Computed values

When CoPt8 (I4/mmm) (-0.75% biaxial strain in the (001) plane) is calculated with r²SCAN, the cell volume per atom is 14.9 Å^3/atom. When Cd2Zn2S3Se (Amm2) is calculated with LDA, the cell volume per atom is 22.1 Å^3/atom. When La5C (R-3m) is calculated with SG4, the cell volume per atom is 30.5 Å^3/atom. When Ta6O (C2/m) (pressure: 15 GPa) is calculated with BEEF-vdW, the cell volume per atom is 15.6 Å^3/atom.